First-principles data

TiGeO4 [I-4], -0.75% biaxial strain in the (001) plane | MACE-MPA-0+D3(BJ) (machine-learned potential) | energy relative to the unstrained cell 0.152 meV/atom | mean in-plane stress, positive in tension -0.166 GPa
Ca6MoWO12 [R-3], uniaxial strain ε = +1% along [11-20] | GGA-PBEsol | energy relative to the unstrained cell 0.556 meV/atom | uniaxial stress, positive in tension 1.457 GPa
wurtzite indium antimonide, [11-20]–[0001] shear strain: +2.25% | HSE (remark: doubtful: the k-mesh, or the interpolation on it, may be too coarse) | energy relative to the unstrained cell 1.302 meV/atom | shear stress 0.521 GPa
K3TeO3F3 [R3], -1.5% biaxial strain in the (0001) plane | SevenNet-l3i5+D3(BJ) (machine-learned potential) | energy relative to the unstrained cell 1.579 meV/atom | mean in-plane stress, positive in tension -0.980 GPa
Be5Fe [F-43m], under uniaxial strain of +3% in the [001] direction, other dimensions fixed | PET-OMat-S (machine-learned potential) | energy relative to the unstrained cell 5.011 meV/atom | uniaxial stress, positive in tension 6.409 GPa
Ti2VNi3 [R-3m], uniaxial strain ε = +1% along [1-100] | MEAM (force field) | energy relative to the unstrained cell 0.917 meV/atom | uniaxial stress, positive in tension 2.113 GPa
Mo3WTe8 [Imm2], -2.4% uniaxial strain along [100] | LDA | energy relative to the unstrained cell 6.285 meV/atom | uniaxial stress, positive in tension -3.548 GPa
GeSnSTe [R3m], +1.8% shear strain between [11-20] and [0001] | GGA-PBEsol | energy relative to the unstrained cell 0.964 meV/atom | shear stress 0.672 GPa
L12 CrPt3, under biaxial strain of +3% in the (110) plane, other dimensions fixed | GGA-PBEsol (remark: doubtful) | energy relative to the unstrained cell 44.04 meV/atom
Mg6SnO8 [Fm-3m], biaxial ε_∥ = -1.5%, (001) plane | MACE-MPA-0 (machine-learned potential) | energy relative to the unstrained cell 3.398 meV/atom | mean in-plane stress, positive in tension -3.446 GPa
beta-cristobalite silica [I-42d], [100]–[001] shear strain: +4.5% | r²SCAN | energy relative to the unstrained cell 2.587 meV/atom | shear stress 1.231 GPa
21H-silicon carbide [P3m1], biaxial ε_∥ = -1%, (0001) plane | Vashishta (force field) | energy relative to the unstrained cell 3.015 meV/atom | mean in-plane stress, positive in tension -4.770 GPa
RuAl2 [I4/mmm], biaxial ε_∥ = -1.5%, (100) plane | SG4 | energy relative to the unstrained cell 6.762 meV/atom | mean in-plane stress, positive in tension -5.243 GPa
Hg3S2Se [P63mc], biaxial ε_∥ = +3%, (0001) plane | GGA-PBEsol | energy relative to the unstrained cell 13.02 meV/atom | mean in-plane stress, positive in tension 2.599 GPa
SnGeSSe3 [P21/m], biaxial ε_∥ = +4.5%, (100) plane | optPBE-vdW | energy relative to the unstrained cell 32.06 meV/atom | mean in-plane stress, positive in tension 3.959 GPa
FeCoPd4Ni5 [Cm], biaxial ε_∥ = -3%, (001) plane | EAM (force field) | energy relative to the unstrained cell 15.31 meV/atom | mean in-plane stress, positive in tension -6.658 GPa
Ti3Ni2Zn [P4/mmm], [001]–[110] shear strain: +0.75% | PET-OMat-S (machine-learned potential) | energy relative to the unstrained cell 0.141 meV/atom | shear stress 0.413 GPa
W3GaC2 [P63/mmc], -2.4% biaxial strain in the (0001) plane, other dimensions held | PET-MAD-S 1.6 (machine-learned potential) | energy relative to the unstrained cell 22.38 meV/atom | mean in-plane stress, positive in tension -12.38 GPa
BaCaAg2As2 [P-3m1], uniaxial strain ε = +1.5% along [11-20] | BEEF-vdW | energy relative to the unstrained cell 1.353 meV/atom | uniaxial stress, positive in tension 1.146 GPa
Ag2SnCl6 [R-3], biaxial ε_∥ = -1%, (0001) plane | PET-OMAD-S+D3(BJ) (machine-learned potential) | energy relative to the unstrained cell 0.882 meV/atom | mean in-plane stress, positive in tension -0.628 GPa
Re3Ir [Pm-3m], biaxial ε_∥ = +1%, (001) plane | PET-OMat-S (machine-learned potential) | energy relative to the unstrained cell 4.199 meV/atom | mean in-plane stress, positive in tension 4.542 GPa
Sb2AsS2 [C2/m], biaxial ε_∥ = +3%, (100) plane | rVV10 | energy relative to the unstrained cell 9.853 meV/atom | mean in-plane stress, positive in tension 1.984 GPa
β-manganese monoboride, biaxial ε_∥ = -0.75%, (010) plane | SevenNet-0 (machine-learned potential) | energy relative to the unstrained cell 0.808 meV/atom | mean in-plane stress, positive in tension -2.044 GPa
Ta3Nb2VAs3P3 [C2], uniaxial strain ε = +4.5% along [001] | GGA-PBEsol | energy relative to the unstrained cell 29.23 meV/atom | uniaxial stress, positive in tension 12.65 GPa
Sr2MgGa2As4 [C2/m], [100]–[010] shear strain: +1.5% | MACE-MPA-0 (machine-learned potential) | energy relative to the unstrained cell 0.331 meV/atom | shear stress 0.291 GPa
C14H4S12 [P-1], biaxial ε_∥ = +1.2%, (010) plane | rVV10 | energy relative to the unstrained cell 0.478 meV/atom | mean in-plane stress, positive in tension 0.369 GPa
mercuric chloride [Pnma], biaxial ε_∥ = +4.5%, (100) plane | rev-vdW-DF2 | energy relative to the unstrained cell 6.799 meV/atom
HfZn3Ga3 [R-3m], biaxial ε_∥ = -1%, (0001) plane | PET-MAD-S 1.6 (machine-learned potential) | energy relative to the unstrained cell 2.318 meV/atom | mean in-plane stress, positive in tension -2.138 GPa
LiLa2TaO6 [P21/c], +1.2% shear strain between [100] and [010] | PET-OMAD-S+D3(BJ) (machine-learned potential) | energy relative to the unstrained cell 0.294 meV/atom | shear stress 0.601 GPa
C4H5NO4S [P-1], biaxial ε_∥ = +1%, (100) plane | r2SCAN+D3(BJ) | energy relative to the unstrained cell 0.075 meV/atom | mean in-plane stress, positive in tension 0.134 GPa
Sn2GeSe6, atomically thin sheet, +0.5% in-plane biaxial strain | PBEsol+D3(BJ) | energy relative to the unstrained cell 0.508 meV/atom | mean in-plane stress, positive in tension 0.450 N/m
wurtzite InP [P63mc], +1.5% shear strain between [0001] and [1-100] | SevenNet-l3i5 (machine-learned potential) | energy relative to the unstrained cell 0.591 meV/atom | shear stress 0.480 GPa